First-principles data

monoclinic Fe1 Ni2 Te4 (space group C2/m), (100) plane strained biaxially by +1% by PBEsol => total magnetic moment per atom 0.09 μ_B/atom
orthorhombic Hf1 Nb2 P1 (space group Cmcm), external pressure of 10 GPa by r2SCAN => cell volume per atom 16.5 Å3/atom
rhombohedral Lu1 O1 Si1 (space group R-3m), shear strain of +2.25% between the [11-20] and [1-100] directions by WC => E_strained − E_unstrained 1.658 meV atom⁻¹, τ 1.471 GPa
Fe7Ni2 (space group P-31m) by MACE-MPA-0 (machine-learned potential) (remark: without LO-TO splitting) => ω_max(Γ) 199 cm-1